Formula; Space group; Case; Theory; Remark; Result
ZnAgLi6; R-3m; neutral silver-on-zinc antisite defect, calculated in a cell of 32 atoms; r2SCAN+SOC; -; electronic DOS in a window of about ±0.4 eV centered on the Fermi energy 0.378 states/eV per atom
MoTa2SiN2; Amm2; -; PBEsol; -; electronic DOS in a window of about ±0.4 eV centered on the Fermi energy 0.367 states/eV per atom
NbW2TaC3; Cm; -; PBEsol; -; "a-axis length 5.302 angstrom; b 3.062 angstrom; length of lattice vector c 10.15 angstrom; density 13.87 g/cm³; average nearest-neighbor distance 2.154 angstrom; average distance from Ta to its 3 nearest neighbors 2.166 angstrom"
WHfO4; P21; -; PBEsol; -; frequency of the lowest Γ-point optical mode (negative values denote imaginary frequencies) 114.4 cm⁻¹
W2MoN3; Cm; (010) surface, 8.6 Å film; PBE; -; "average nearest-neighbor distance 2.122 angstrom; height difference between the highest and lowest nuclei in the film 7.086 angstrom; shortest nearest-neighbor distance 2.077 angstrom"
PdAs2; C2/c; -; PBE; doubtful: it includes the strain energy of another functional's geometry; enthalpy of formation -0.26 eV per atom
W2NbTaS8; -; atomically thin sheet; PET-OMAD-S (machine-learned potential); -; enthalpy of formation -1.02 eV per atom
Pb4SnTe5; C2/m; neutral Sn-on-Pb antisite (site 1 of 2), 30-atom cell, from the pure elements; rSCAN; doubtful: it includes the strain energy of another functional's geometry; formation enthalpy 0.47 eV
Pb3ZrHfSnO9; Pm; -; r²SCAN; -; V/N 14.2 A^3/atom
HfNb3C4; R-3m; neutral C vacancy (next to 6 Nb), 32-atom cell; PBEsol; -; electronic DOS in a window of about ±0.4 eV centered on the Fermi energy 0.321 states/eV per atom
NbTa3P4; C2; -; PBE; doubtful: it includes the strain energy of another functional's geometry; mixing energy relative to NbP and TaP in the I41md structure -1.047 meV per atom
Sn3Ge3N8; R3; neutral vacancy on the nitrogen sublattice (next to 3 Sn), calculated in a cell of 28 atoms; PBE; -; "average outward relaxation of the first-neighbor shell around the defect -0.191 angstrom; maximum host-atom displacement 0.193 angstrom"
(11-20) ZnCdO2 surface; R3m; thickness t = 10.0 Å; PBEsol; -; ionisation energy 5.66 eV
TiMnSb2; P-3m1; -; MACE-MPA-0 (machine-learned potential); -; "arithmetic mean of the Voigt and Reuss shear moduli 36.11 GPa; Hill-averaged Young's modulus 89.98 GPa; elastic tensor component C11 92.03 GPa; elastic tensor component C12 25.15 GPa; elastic tensor component C13 55.19 GPa; elastic tensor component C33 83.44 GPa"
In; Im-3m; (111) surface, 6.6 Å film; r2SCAN+SOC; doubtful; DOS at E_F 0.507 states/eV per atom
NbYBe2Si2; P-3m1; neutral silicon-on-niobium antisite defect, +2% biaxial epitaxial strain on (0001) (ordered-phase indexing), 24-atom simulation cell; PBEsol; -; electronic DOS in a window of about ±0.4 eV centered on the Fermi energy 0.319 states/eV per atom